Calculated properties

HfZrO<sub>4</sub> (P-1), silver in an interstitial position, ordered alloy | r2SCAN meta-GGA | nearest-neighbour Ag–O distance, charge state +1: 2.13 Å | nearest-neighbour Ag–O distance, charge state -1: 2.13 Å
aminated m-HfO<sub>2</sub>(001) (3.8 μ-NH<sub>2</sub> nm⁻², 3.8 μ-OH nm⁻²), Cl atom (bonded to Hf of the surface; accepting an H bond from N, accepting an H bond from O) of reacted HCl (split into Cl (on Hf) and H (on O)), θ = 0.95 nm⁻² | PBEsol ΔSCF on r²SCAN+rVV10 geometries (remark: its lab check passed, but had no case like this; the surface is metastable, as it has a lower form; other products may be lower) | Cl 2p3/2 BE (vs. E<sub>vac</sub> of the adsorbate-free surface, one-point calibration to experiment): 202.35 eV
otherwise clean GaAs(110) surface, reaction H* + H* → H2(g) (recombinative desorption) at two bonded surface atoms (In-H and As-H), 1.35 nm² supercell | r²SCAN+rVV10 | ZPVE correction to the activation barrier: -0.08 eV | ZPE(separated products) − ZPE(initial state): -0.09 eV
one adsorbed ruthenium atom on a dimerized Si(100)-(2×1) surface whose dimer atoms each carry a single chlorine atom, adsorbate–surface reactions permitted | DFT (PBEsol) (remark: the same calculation in r2SCAN+rVV10 missed its lab check; an atom lies within the surface; it reacts with the surface, and a lower structure may well be missing) | energy required to remove the adatom from the surface to vacuum as a free atom: 6.36 eV
amorphous Ga2O3, O atom (bonded to 3 Ga; 2.83 Å from the defect) at an O vacancy (charge 0; the missing O was bonded to 3 Ga; nearest metals Ga at 1.4 Å, Ga at 1.7 Å, Ga at 2.5 Å, Ga at 3.3 Å and Ga at 3.4 Å) | LAK on r²SCAN geometries (remark: such values missed their lab check; a learned potential made the glass) | C_Q(¹⁷O): 6.29 MHz
amorphous SiO2 with 2.1 OSiMe3 and 2.1 OH per nm², etch step (*O)3Si(OH) + HF(g) + HF(g) → (*O)3SiF + HF(g) + H2O(g) (HF replacing OH, with a second HF as the proton's relay), at the Si that starts bonded to O at 1.60, O at 1.61, O at 1.62 and O at 1.65 Å, whose 1.62 Å bond breaks, 1.45 nm² cell | HSE06-D3(BJ)//r²SCAN+rVV10 with a CCSD(T) cluster correction (remark: not checked against measurements; one patch of a glass that a learned potential made; one site of one small amorphous model) | E(slab with both reactants co-adsorbed) − E(slab) − ΣE(isolated molecules): -0.94 eV | ΔE<sub>rxn</sub> with reactants and products at infinite separation: -0.09 eV | adsorbed product complex energy with respect to the isolated reactants: -0.86 eV | ΔE for desorbing both volatile reaction products: 0.77 eV
monoclinic ZrO<sub>2</sub>, space group P21/c, anion-doped with carbon (3.12% of anion sites) and containing 3.12% compensating oxygen vacancies, unstrained Zr<sub>32</sub>C<sub>2</sub>O<sub>60</sub> supercell | DFT-LDA | average low-frequency dielectric constant at constant strain: 19.4 | lowest principal clamped static permittivity ε^S: 17.2 | intermediate principal component of the static permittivity tensor (clamped): 20.3 | largest principal static dielectric constant at fixed strain: 20.7
gas-phase proton-transfer reaction Ta(OH)<sub>2</sub>Br<sub>3</sub> + H<sub>2</sub>O → Ta(OH)<sub>3</sub>Br<sub>2</sub> + HBr | PBE0-D3(BJ)//ωB97X-D3(BJ) (remark: the same calculation in ωB97M-V missed its lab check on activation energies; a lower saddle may exist) | enthalpy of the singlet transition state for step 1 of 2 relative to the separated reactants at 298 K: -10.3 kJ mol⁻¹